{"formula": "reactant complex of the gas-phase ligand exchange Sc(N(CH3)2)3 + Si2H6 → ScH(N(CH3)2)2 + CH3N(CH3)SiH2SiH3", "case": "2S+1 = 1", "xc": "ωB97M-V//ωB97X-D3(BJ)", "remark": "not checked against measurements", "enthalpy minus the summed enthalpies of the isolated reactants, all at 298 K [kJ/mol]": -37.3}
{"formula": "F interstitial in 1:4:1 (In:Ga:Zn) amorphous In-Ga-Zn oxide", "case": "site where it relaxes to a fluoride ion in the -1 charge state, F coordinated to Ga (1.88 Å) and In (2.18 Å), Fermi level at the CBM, relative to ½F2", "xc": "DD-PBE0", "remark": "a learned potential made the glass; not checked against measurements; one site in one model", "defect formation energy, q = -1 [eV]": -4.38}
{"formula": "Ge(100)-(2×1), with one H on each dimer atom", "case": "N atom (in C8H24N4Ta; bonded to 2 C and Ta; N-C 1.45 Å, N-Ta 1.95 Å) of the adsorbed product of the step Ge-H* + Ta(NMe2)5 → Ge-Ta(NMe2)4* + HNMe2, coverage 0.78 per nm²", "xc": "HSE06 ΔSCF on r²SCAN+rVV10 geometries", "remark": "its lab check passed, but had no case like this; the product may have lower forms; less sure, as electrons probably drifted into a level that the hole pulls down", "N 1s core ionization energy (relative to the vacuum level of the surface with no adsorbate, calibrated using one experimental peak) [eV]": 403.66}
{"formula": "rutile GeO2", "sg": "P42/mnm", "case": "vacancy of Ge, net spin 1 μB at charge -1 and 2 μB at charge -2, in a metastable form at charge -1", "xc": "r²SCAN", "remark": "may be a broken-symmetry spin state; this method missed its lab check", "(-2/-1) level relative to the valence band maximum [eV]": 0.53, "(-2/-1) level's depth below the conduction band minimum [eV]": 1.97}
{"formula": "Al2O3 (amorphous, surface OH: 7.2 nm⁻²)", "case": "band of the antisymmetric Al-O stretch of O bonded to three Al and Hf (mixed with the motion of the slab's own bonds; one mode per cell) at the reacting site after the step O-H* + HfCl4 → O-HfCl3* + HCl, simulation cell of 1.1 nm²", "xc": "r²SCAN+rVV10", "remark": "not checked against measurements; one small patch, and a learned potential made the glass; other bonds also changed, which the equation doesn't show; the product may have lower forms", "integrated IR absorption intensity per cell, polarised along the surface normal [km/mol]": 0.0}
{"formula": "α-cristobalite SiO2(101) with a surface OCH3 density of 4.9 nm⁻²", "case": "Cl atom (in CH3AlCl; bonded to Al) of reacted AlMe2Cl (split into CH3AlCl (on O) and C2H6 (with CH3 from the slab, with no bond to the surface)), surface concentration Γ = 0.61 nm⁻²", "xc": "r²SCAN ΔSCF on r²SCAN+rVV10 geometries", "remark": "its lab check passed, but had no case like this; other products may be lower", "Cl 2p3/2 core ionization energy (relative to the vacuum level of the surface with no adsorbate, calibrated using one experimental peak) [eV]": 203.31}
{"formula": "In-Ga-Zn oxide (amorphous, 2:3:1 metal atomic ratio)", "case": "Zn atom (bonded to 5 O at 1.92 to 2.23 Å), quenched sample no. 5, free of defects", "xc": "r²SCAN", "remark": "such values missed their lab check; a learned potential made the glass", "⁶⁷Zn NMR quadrupolar coupling parameter C_Q [MHz]": 22.1, "EFG asymmetry parameter η": 0.85}
{"formula": "clean AlAs(001)-c(4×4)β", "case": "reaction HCl(g) → Cl* + H* (dissociative adsorption) at the two atoms of one dimer (bare As and bare As), the dimer is the middle one of its block, 1.28 nm² cell", "xc": "transition-state theory on HSE06-D3(BJ)//r²SCAN+rVV10", "remark": "r2SCAN+rVV10 missed its lab check on barriers", "log10 reaction rate (s⁻¹ per free site, from the gas, 1 Torr, 400 °C)": -2.2, "log10 reaction rate (s⁻¹ per free site, from the gas, 1 Torr, 550 °C)": -1.2, "log10 reaction rate (s⁻¹ per free site, from the gas, 1 Torr, 700 °C)": -0.5, "base-10 logarithm of the forward reaction rate constant (s⁻¹) from the adsorbed complex at 400 °C": 4.9, "base-10 logarithm of the forward reaction rate constant (s⁻¹) from the adsorbed complex at 550 °C": 6.1}
{"formula": "reaction Ru(dmpd)2* → Ru(dmpd)* + dmpd* on Ru(0001) precovered with 5.0 H per nm²", "case": "1.59 nm² cell, dmpd: 2,4-dimethylpentadienyl", "xc": "harmonic transition-state theory on rev-vdW-DF2", "remark": "this method missed its lab check on clean surfaces' barriers; the barrier may be far too high, as the path may not begin at the reactant's lowest pose; the search may have missed a lower arrangement of the layer; any barrier to entering the layer is left out; DFT didn't follow the whole path; the saddle is mainly another motion than the bond's breaking; may be too fast, as any rise to the separated fragments isn't counted", "log10 γ (reaction probability per gas-phase collision with the surface, no blocking by the layer, 300 °C)": -0.2}
{"formula": "ordinary near-interface As–As bond in Al2O3/GaAs(001) (As-terminated substrate)", "case": "1.5 Å into the GaAs from interface 2, the lower As-terminated (001) face of GaAs against Al2O3, total charge 0, reaction: among the atoms of As-As + H2, a step that breaks As-As, As-H, As-H, O-Al and Al-H and forms As-H, As-H and As-H", "xc": "r²SCAN+rVV10 + transition-state theory with a kT/h prefactor", "remark": "one path at one site in one model; a more direct path may be much lower; more than one step, with one saddle converged; r2SCAN's zero-point terms may not suit the hybrids; not checked against measurements", "log10 of the forward rate constant (s⁻¹) from the ZPE-corrected barrier at 125 °C": 1.8, "log10 of the forward rate constant (s⁻¹) from the ZPE-corrected barrier at 400 °C": 6.6, "common logarithm of the zero-point-corrected back-reaction rate in s⁻¹ at 125 °C": -2.2, "common logarithm of the zero-point-corrected back-reaction rate in s⁻¹ at 400 °C": 4.2}
{"formula": "oxygen vacancy in amorphous InGaZnO4", "case": "64 sampled electron trap sites, EF at the CBM", "xc": "DD-PBE0", "remark": "a learned potential made the glass; not checked against measurements", "proportion of sites with a stable charge of +2 [%]": 27}
{"formula": "cubic scandia", "sg": "No. 206", "case": "Fe–vacancy pair moving on the Sc sublattice, path: the lowest for long-range travel, charge -3", "xc": "HSE06", "remark": "a rival form or path lies close; not checked against measurements", "ΔVm (> 0 if the migration barrier rises under compression) [Å3]": -1.5}